Simulation summary

At the PBE+D3(BJ) level, an ultrathin sheet of ordered WS1.25Se0.75 (space group Cm, no. 8) (2L) (remark: doubtful) shows an electron affinity of 3.38 eV.

At the PBE level, a neutral B vacancy in BN (space group Fmm2) (24-atom cell, B-rich) (remark: doubtful: it includes the strain energy of another functional's geometry) shows a formation energy of 9.85 eV.

According to LDA, NiAs-type FeSe(11-20) (7.7 Å slab) (remark: doubtful: it includes the strain energy of another functional's geometry) has a surface energy of 1.50 J/m2.

According to PBE, a neutral P-on-Nb antisite in NbP (space group I41md) (36-atom cell, P-rich) (remark: doubtful: it includes the strain energy of another functional's geometry) has a formation energy of 2.15 eV.

At the PBE level, a Ta-on-Hf substitution (TaHf) (site 2 of 2) in ordered Hf0.75Zr0.25O2 (space group Pmm2, no. 25) (substitution level 1/6) shows a lattice constant a of 3.596 Å, a lattice constant b of 7.205 Å, a lattice constant c of 5.229 Å, a mean distance from the doped site to its 4 nearest neighbours of 2.008 Å and a change in volume per atom of -0.145 %.

At the HSE06@PBE level, a Ge-on-Si substitution (GeSi) in N8Si3Zr3 (space group R3, no. 146) (substitution level 1/6) shows a calculated widest gap near the Fermi level of 3.061 eV and a calculated gap between filled and empty levels of 3.061 eV.

At the SevenNet-0 (machine-learned potential) level, a neutral Ge vacancy (VGe) in ordered Hf0.5Zr0.5GeO4 (space group P422, no. 89) (24 atoms per supercell, pure elements as reference) shows a formation energy of 10.60 eV.

According to PBEsol, the (001) surface of ZrB12 (space group Fm-3m) (3.7 Å film) has a density of states within about 0.2 eV of the Fermi level of 0.442 states/eV per atom.

According to SevenNet-0 (machine-learned potential), a Mn-on-Ti substitution (MnTi) in C3Hf2NTi2 (space group R-3m, no. 166) (substitution level 1/8) has a substitution energy of 3.02 eV.

At the PBEsol level, ordered PbS0.8Te0.2(1 1 0) (space group I4/m, no. 87) (20.1 Å slab) shows a mean distance to the nearest neighbour of 2.817 Å, a distance between the film's outermost nuclei of 18.61 Å and a shortest distance between two atoms of 2.682 Å.

According to revPBE, a (111)-oriented slab of HfIr3 (roughly 9 Å in thickness, outermost Hf sites occupied by Ta) has a density of states within about 0.2 eV of the Fermi level of 1.019 states/eV per atom.

According to PBE, Al4SnGeSi2O14 (space group Cm) has a highest zone-centre vibration of the computed cell of 1103 cm⁻¹.